With RPBE, we obtain for Cu7 Ho3 Si4 (C2/m, no. 12) a RPBE adsorption energy of H of -0.66 eV.
Calculations on ordered Sc$_{0.75}$Ga$_{0.25}$N (Pm$\bar{3}$m, no. 221) with r²SCAN+rVV10 yield an atomic volume of 10.9 A^3/atom.
Calculations on B3 Ba4 O10 Tb1 (Cm, no. 8) with DFT-r2SCAN yield a ΔE$_{f}$ of -3.09 eV per atom.
With HSE06 with spin-orbit coupling where it matters, at 300 K, we obtain for wurtzite-stannite Ag$_{2}$HgSnSe$_{4}$ (carriers: electrons) an n-type DOS effective mass m$_{d}$* at the HSE06 level of 0.07 mₑ.
With DFT-r2SCAN, we obtain for the (20-1) surface of Hf3NiSi3 (C2/m) (no spin) a surface formation energy of 2.19 J/m^2.
Calculations on In2 O6 Sr3 (I4/mmm, no. 139) with DFT-r2SCAN yield an elongation of the equilibrium crystal shape of 1.211, a Wulff shape flatness of 1, a Wulff area ratio A$_{hkl}$/A$_{total}$ for the dominant form of 70 %, a surface energy weighted by Wulff facet area fractions of 0.82 J/m^2, an energy of formation for a particle 5 nanometres in size of -2.318 eV per atom and a sphericity of the Wulff shape of 0.87.
With r²SCAN+rVV10, we obtain for Cd1 Hg2 S1 Se2(1 0 0) surface (Cmc2$_{1}$, no. 36) a depth of the conduction band minimum below the vacuum level in semilocal DFT of 5.53 eV and an ionization energy (IE) calculated with a semilocal XC functional of 5.65 eV.
Calculations on Pb1 Te3 (P2$_{1}$/m, no. 11) with optB86b-vdW yield an atomic volume of 35.1 A^3/atom.
Calculations on Ba1 Sb2 Sn1 (I4/mcm, no. 140) with r²SCAN+rVV10 yield a ΔE$_{f}$ of -0.67 eV per atom.
With r²SCAN+rVV10, we obtain for KLa5Se8 (I-4) an atomic volume of 27.1 A^3/atom.
Calculations on Mg3ZnO4 (Pm-3m) with DFT-HSE06 yield a theoretical minimum direct band gap of 5.29 eV.
Calculations on HfNbC2 (P4/mmm) with DFT-r2SCAN yield a density ρ of 10.38 g/cc, a signed distance to the hull of all other phases (positive above) of 16 meV/atom, a cohesive energy per atom of 7.87 eV per atom and a DOS at E$_{F}$ of 0.29 per eV per atom.
With r²SCAN+U, we obtain for O4 Ti1 V1 (C222$_{1}$, no. 20) a ΔE$_{f}$ of -2.85 eV per atom.
With DFT-r2SCAN, we obtain for Gd2 Mg1 O6 Pt1 (P2$_{1}$/c, no. 14) a density ρ of 8.89 g/cc, a signed distance to the hull of all other phases (positive above) of -1 meV/atom and a cohesive energy per atom of 5.97 eV per atom.
Calculations on ZrIrSb (F-43m) with DFT-r2SCAN yield a bulk modulus K of 162 GPa.
With r²SCANh, we obtain for wurtzite-stannite Cu$_{2}$MgSiSe$_{4}$ a theoretical minimum direct band gap of 2.06 eV, a density ρ of 4.68 g/cc and a signed distance to the hull of all other phases (positive above) of -8 meV/atom. When it is measured, the density is 4.676 g/cm³ (orthorhombic, single crystal, calculated from X-ray cell).